Calculated properties

Calculations on the (10-10) surface of NbCo in P63/mmc (8.6 Å film) with GGA-PBEsol yield a mean NN distance of 2.410 Å, a geometric slab thickness excluding atomic radii of 7.146 Å and a smallest interatomic separation of 2.152 Å.
Calculations on μ-phase Ta7Fe6 (10-11) (12.5 Å film) with GGA-PBEsol yield a mean NN distance of 2.524 Å, a geometric slab thickness excluding atomic radii of 11.74 Å and a smallest interatomic separation of 2.314 Å.
Calculations on orthorhombic Fe2Ir (001) in Cmcm, #63 (8.0 Å film) with GGA-PBEsol (remark: not the ground state; doubtful) yield a mean NN distance of 2.506 Å, a geometric slab thickness excluding atomic radii of 6.114 Å and a smallest interatomic separation of 2.497 Å.
Calculations on monoclinic BaAgF6 (010) in C2/m, #12 (11.5 Å film) with r²SCAN yield a mean NN distance of 2.071 Å, a geometric slab thickness excluding atomic radii of 10.35 Å and a smallest interatomic separation of 1.912 Å.
Calculations on cubic TiPdNiGa (110) in F-43m, #216 (4.2 Å film) with r²SCAN yield a mean NN distance of 2.430 Å, a geometric slab thickness excluding atomic radii of 2.349 Å and a smallest interatomic separation of 2.339 Å.
With GGA-PBEsol, we obtain for a (001) slab of monoclinic potassium manganese trifluoride (KMnF3) in P21/m, #11 (8.8 Å film) (remark: not the ground state) a mean NN distance of 2.144 Å, a geometric slab thickness excluding atomic radii of 7.884 Å and a smallest interatomic separation of 1.929 Å.
With r²SCAN, we obtain for tetragonal RaCrS2 (100) in P4/nmm, #129 (9.2 Å film) a mean NN distance of 2.603 Å, a geometric slab thickness excluding atomic radii of 7.026 Å and a smallest interatomic separation of 2.395 Å.
Calculations on the (11-20) surface of MgZn3Se3Te in R3m (8.2 Å film) with HSE06 yield a mean NN distance of 2.457 Å, a geometric slab thickness excluding atomic radii of 7.086 Å and a smallest interatomic separation of 2.396 Å.